Simulation summary

At the r2SCAN+rVV10 level, the reaction Si-O + H2O → Si-OH + H-O of one molecule with one Si-O bond in methylated silica glass (SiCOH) with three Si atoms per methyl group (simulation cell Si30C10O55H30) (reactant complex, for one Si–O bond (1.64 Å, Si–O–Si angle 124°) chosen for a low-lying TS, with 3 O and 1 C around the attacked Si and 2 Si around the leaving O) (remark: the glass is a bond-switching model) shows an attacked-Si Bader charge of 3.14 e, a Bader charge on the leaving O atom of -1.63 e, a q_Bader(O of the molecule) of -1.27 e and an atoms-in-molecules (AIM) net charge of the transferred hydrogen of 0.63 e.
At the RPBE//rev-vdW-DF2 level, the reaction Ta(CH3O)5(g) + 2 SiCl4(g) → TaSi2(s) + 5 CO(g) + 7/2 H2(g) + 8 HCl(g) (remark: this method missed its lab check, putting depositions too far uphill) shows an E_elec(products) − E_elec(reactants) of 14.49 eV, a reaction free energy ΔG(T = 200 °C, pi = 1 bar for each gas) of 3.90 eV, a reaction free energy ΔG(T = 300 °C, pi = 1 bar for each gas) of 2.08 eV and a reaction free energy ΔG(T = 400 °C, pi = 1 bar for each gas) of 0.25 eV.
At the B2GP-PLYP-D3(BJ)//ωB97X-D3(BJ) level, dissociative ionization of gaseous AlCl2(NH3) by electron impact to give AlCl2 + NH3⁺ + 2 e⁻ (remark: not checked against measurements) shows a thermochemical threshold at 0 K of 11.20 eV.
At the r2SCAN + a Boltzmann size-effect model level, beta-brass (CuZn) [Pm-3m] ((001) top surface, current in that plane and perpendicular to [100], single crystal with fully diffuse surfaces) (remark: not checked against measurements; its bulk resistivity comes from a calculation that missed its lab check) shows a 295 K resistivity of a 5 nm-thick film of 10.6 μΩ-cm, a 295 K resistivity of a 10 nm-thick film of 7.42 μΩ-cm and a 295 K resistivity of a 20 nm-thick film of 5.67 μΩ-cm.